Computed values

With r²SCAN on HSE06 geometries, we obtain for an iridium atom occupying a silicon lattice site in α-quartz SiO$_{2}$ (space group P3$_{2}$21) (charge -3, spin 1, about C1 symmetry, nucleus: O with 1 Si at 1.56 Å and 1 Ir at 2.18 Å, 2.18 Å from the atom with the most spin) (remark: the ground state is unsure; in a test radical the isotropic part was over 25% off the all-electron value) a ¹⁷O A$_{iso}$ of -63.2 MHz and a ¹⁷O anisotropic HFCC A$_{aniso}$ (A∥ = A$_{iso}$ + 2A_aniso) of -9.84 MHz.
With PBEsol on HSE06 geometries, we obtain for a silicon atom occupying a hafnium lattice site in monoclinic HfO$_{2}$ (space group P2$_{1}$/c) (charge +1, spin 1/2, about C1 symmetry, nucleus: O with 3 Hf at 2.04 to 2.14 Å, 2.71 Å from the atom with the most spin) a ¹⁷O A$_{iso}$ of -4.61 MHz, a ¹⁷O anisotropic HFCC A$_{aniso}$ (A∥ = A$_{iso}$ + 2A_aniso) of -7.69 MHz, a quadrupolar coupling constant χ of oxygen-17 of 0.44 MHz and a net spin within the atom's Voronoi cell of 0.049 electrons.
Calculations on Sb on Al's site in α-Al2O3 (space group R-3c) (charge +1, spin 1/2, about C3 symmetry, nucleus: O with 3 Al at 1.89 to 2.03 Å and 1 Sb at 2.11 Å, 2.11 Å from the atom with the most spin, mean of 3 alike) with DD-PBE0 on HSE06 geometries (remark: this charge is never the stable one) yield a ¹⁷O A$_{iso}$ of -28.9 MHz, a ¹⁷O anisotropic HFCC A$_{aniso}$ (A∥ = A$_{iso}$ + 2A_aniso) of -7.74 MHz, a quadrupolar coupling constant χ of oxygen-17 of 2.74 MHz and a net spin within the atom's Voronoi cell of 0.043 electrons.
Calculations on Mg on Zr's site in monoclinic ZrO2 (space group P21/c) (charge -1, spin 1/2, about C1 symmetry, nucleus: O with 1 Mg at 2.18 Å and 2 Zr at 2.20 to 2.25 Å, with the most spin) with r²SCAN on HSE06 geometries (remark: this charge is never the stable one; in a test radical the isotropic part was over 25% off the all-electron value) yield a ¹⁷O A$_{iso}$ of -90.7 MHz and a ¹⁷O anisotropic HFCC A$_{aniso}$ (A∥ = A$_{iso}$ + 2A_aniso) of -118 MHz.